First-principles data

According to HSE06 ΔSCF on r²SCAN+rVV10 geometries, a surface Hf atom (bonded to 6 O, and to Cl of the adsorbate; 1.4 Å below the adsorbate-free surface's top heavy atom) beside intact adsorbed SiMe2Cl2 on amorphous HfO2 with 6.7 OH per nm² (coverage 0.84 per nm²) (remark: its lab check passed, but had no case like this; one small patch, and a learned potential made the glass; at best metastable, as a reacted form is lower; a bond of the surface opens; less sure for a transition metal in a compound) has a ΔBE(Hf 4f7/2) vs. the substrate peak of 0.76 eV.